F-decorated V_O near the interface of SiO2 on the polar faces of 4H-polytype SiC, a-SiO2, 2.6 Å from interface 1 with the Si-terminated (0001) face of 4H-SiC | DFT-r2SCAN (remark: one site in one model; the passivant doesn't stay bonded at the defect; a nearby site is lower; a lower state of another sort isn't counted; the same calculation in HSE06 missed its lab check) | (+1/0) charge transition level above the VBM of 4H-SiC 1.13 eV | (0/-1) charge transition level above the VBM of 4H-SiC 2.05 eV